Computed values

the gas-phase oxidative addition NiCl2 + N2H4 → Ni(NH2)2Cl2
functional: ωB97X-D3(BJ)
remark: spin-contaminated
S(TS) − S(reactants) at 298 K and 1 bar, triplet path, step 2 of 2, reactants at infinite separation: -134.0 J/(mol K)
ΔZPE‡ of step 2 of 2, triplet, vs. separated reactants: -16.8 kJ mol⁻¹

amorphous In-Zn oxide (In:Zn = 1:2), O atom (bonded to 1 In and 3 Zn; to 1 In and 4 Zn without the defect; 3.58 Å from the defect) at an O vacancy (charge +2; the missing O was bonded to 4 Zn; nearest metals Zn at 2.0 Å, Zn at 2.4 Å, Zn at 2.8 Å, Zn at 2.8 Å and Zn at 3.1 Å)
functional: LAK on r2SCAN geometries
remark: such values missed their lab check; a learned potential made the glass; includes a lasting rearrangement of the glass
¹⁷O quadrupolar coupling constant C_Q: 2.99 MHz

the reactant complex of the gas-phase oxidative addition Ni(CO)3 + N2H4 → Ni(NH2)2(CO)3, singlet
functional: PW6B95-D3(BJ)//ωB97X-D3(BJ)
remark: not checked against measurements
relative enthalpy ΔH at 298 K (isolated reactants taken as zero): -51.2 kJ mol⁻¹

reaction of Si(OH)$_{3}$-F with aqueous H$_{3}$O⁺ that breaks the Si-F bond by acid hydrolysis, 4 extra explicit H2O, [etchant] = 1 M, associative alternative to the lowest pathway found
functional: LC-ωPBE-D3(BJ)/SMD//B3LYP-D4
remark: this method missed its lab check; probably too high, as the hydronium must stay beside the bond
ΔG‡ at 25 °C (maximum rise in G from the reactants or any prior minimum): 91.0 kJ mol⁻¹

solid La2(C5H4Me)4(OiPr)2, molecular crystal, space group P21/c, 2 formula units per primitive cell, hypothetical packing copied from the Y analogue
functional: rev-vdW-DF2
density ρ: 1.566 g/cm³
unique-axis cell parameter: 12.558 Å

Si$_{0.75}$Ge$_{0.25}$(001)/SiO$_{2}$ interface with Si$_{0.75}$Ge$_{0.25}$ pseudomorphically strained to Si, Si dangling bond (backed by two Si and one Ge, a model of the Pb1 centre) with added Br near the interface, at a depth of 1.0 Å in the Si$_{0.75}$Ge$_{0.25}$ from interface 1
functional: HSE06
remark: one site in one model; its depth differs with its charge
net magnetic moment (spin only) in charge state 0: 0.00 μB
minimum bond length at the Br atom (Br–Si bond), charge state 0: 2.248 Å
IAO charge of the Br atom, charge state 0: -0.15 e

hydrolytic Si–O bond scission by water alone in aqueous Si(OH)$_{3}$-OAl(OH)$_{2}$(H$_{2}$O) (a molecular model of aluminum silicate), 3 additional explicit water molecules, pure water, associative mechanism
functional: B3LYP-D4/C-PCM
remark: this method missed its lab check; the metal has fewer neighbors than in many solids, so may react far more easily than its film; the metal may hold too few waters; forms with a further bridge, which can be much lower, were left out
Gibbs energy change at 25 °C on going from the structure at the foot of the ωB97M-V barrier to the one at its top: 86.5 kJ mol⁻¹

polar orthorhombic Hf$_{0.5}$Zr$_{0.5}$O$_{2}$ (space group Pca2₁), biaxially strained (+1%) (101) film, single Hf$_{16}$Zr$_{16}$O$_{64}$ SQS, coherent polarization reversal by exchange of the polar and nonpolar spacer layers
functional: r2SCAN
remark: not checked against measurements; another path to the same state is lower
ferroelectric switching energy barrier: 60.8 meV per formula unit